First-principles data

crystal  space group  system  theory  result
BaVF6  R-3m  -  GGA-PBEsol  lowest q = 0 optical phonon frequency ν_opt (minus sign if imaginary) 17.61 1/cm
Ti2MoAlC2  P63mc  -  GGA-PBEsol  D(E) averaged from about 0.4 eV below to about 0.4 eV above E_F 0.346 states/eV per atom; G_VRH 145.5 GPa; E_VRH 349.4 GPa; C11 391.6 GPa; C12 86.70 GPa; C13 112.7 GPa
1T-VSe2  P-3m1  +1% axial strain in the [0001] direction  r2SCAN+D3(BJ)  computed electronic band gap 0.0 eV
NiSnF6  R-3  -  r2SCAN+rVV10  largest on-site spin moment 1.770 Bohr magnetons